DFT results

cubic Pd3SrO4 (space group Pm-3n) | r²SCAN, with independent particles | film extinction coefficient at 248 nm: 1.18 | n (film, λ = 248 nm): 2.11
tetragonal NiLa3Se4 (space group I-42d) | r²SCAN, with independent particles | film extinction coefficient at 248 nm: 1.74 | n (film, λ = 248 nm): 2.73
orthorhombic Cd2MgRbCsTe4 (space group P212121) | r²SCAN+rVV10 with the gap of HSE06, with independent particles | film extinction coefficient at 248 nm: 1.49 | n (film, λ = 248 nm): 2.63
rhombohedral PtO2 (space group R-3m) | r²SCAN+D4 with the gap of HSE06, with independent particles | film extinction coefficient at 248 nm: 1.23 | n (film, λ = 248 nm): 2.82
SnWO4 (space group Pnna) | r²SCAN with the gap of HSE06, with independent particles | film extinction coefficient at 248 nm: 0.61 | n (film, λ = 248 nm): 2.58
cubic Cu6CaO8 (space group Fm-3m) | r²SCAN, with independent particles | film extinction coefficient at 248 nm: 0.70 | n (film, λ = 248 nm): 1.94
orthorhombic Ta2Bi4PbO11Te (space group Ima2) | r²SCAN with the gap of HSE06, with independent particles | film extinction coefficient at 248 nm: 1.43 | n (film, λ = 248 nm): 2.77
triclinic MnCuO3 (space group P-1) | r²SCAN+U with the gap of HSE06, with independent particles | film extinction coefficient at 248 nm: 1.48 | n (film, λ = 248 nm): 3.17